formula  symmetry  system  theory  remark  result
Au7 In6 Sn2  R3  Ga_In defect (11-fold site), substituted fraction x = 1/12  r2SCAN+SOC  doubtful: it includes the strain energy of another functional's geometry  substitution energy E_sub 0.0 eV
HfZrSn  Pnma  (010) surface, 9.6 Å film  GAM  doubtful: it includes the strain energy of another functional's geometry  γ_surf 1.9 J/m^2
Ta4Rh  -  (110) film, about 10 Å thick ({310} on the underlying cubic axes), with V for the outermost Ta  HSE  -  calculated electronic band gap 0.0 eV
CsLi2BiBr6  R-3  (11-20) surface, 3.5 Å film  HSE  -  conduction band minimum below the vacuum level 5.1 eV